compound  case  functional  remark  (0/-2) charge transition level above the VBM of monoclinic HfO2 [eV]  (0/-2) trap depth below the conduction band of monoclinic HfO2 (E_C − E_T) [eV]  0/-2 CTL referenced to the VBM of amorphous SiO2 [eV]  (0/-2) charge transition level below the CBM of amorphous SiO2 [eV]
Si on Hf's site near the interface of monoclinic HfO2(001) on amorphous SiO2  m-HfO2, 0.4 Å from interface 2, 7×O coordination  DFT-HSE06  one site in one model; includes a wider rearrangement of the stack; not converged with the cell's size; this method missed its lab check  5.30  0.39  5.91  1.57